adsorbate-free W(110), surface W atom (bonded to 10 W, and to 2 C of the adsorbate; 0.1 Å above the adsorbate-free surface's top heavy atom; one of 2 alike) beside intact adsorbed Pt(MeCp)Me3, at a coverage of 0.88/nm² / r²SCAN ΔSCF on r²SCAN+rVV10 geometries (remark: its lab check passed, but had no case like this; partly dissociated, with a bond stretched by over 18%; at best metastable, as a reacted form is lower) / core-level W 4f7/2 binding energy (from the Fermi level, calibrated to one measured line) 31.16 eV / core-level W 4f7/2 binding-energy shift (relative to the substrate's own line) -0.23 eV / initial-state part of the W 4f7/2 shift (relative to the substrate's own line) -0.10 eV / final-state (screening) part of the W 4f7/2 shift (relative to the substrate's own line) -0.13 eV